Calculations on adsorbed PCl3 on amorphous SiO2 at an OH coverage of 4.1 groups per nm² (coverage 0.69 per nm², intact) with rev-vdW-DF2//r2SCAN+rVV10 (remark: the same calculation in r2SCAN+rVV10 missed its lab check; one small patch, and a learned potential made the glass; the surface is metastable, as it has a lower form) yield a ΔE_ads (negative means binding) of -0.58 eV.

Calculations on adsorbed O3 on a bare monoclinic HfO2 (001) surface (coverage 0.95 per nm², intact) with RPBE-D3//r2SCAN+rVV10 (remark: the surface is metastable, as it has a lower form; at best metastable, as a reacted form is lower in r2SCAN+rVV10; a bond of the surface opens) yield a ΔE_ads (negative means binding) of -0.94 eV.

With ωB97M-V//r2SCAN+rVV10, we obtain for CF3 on Si(100)(2×1) with a single OH and a single H on each dimer, the OH groups aligned on one side of the row (coverage 0.85 per nm², intact) (remark: not checked against measurements; at best metastable, as a reacted form is lower in r2SCAN+rVV10; a bond of the surface opens) a ΔE_ads (negative means binding) of -1.07 eV.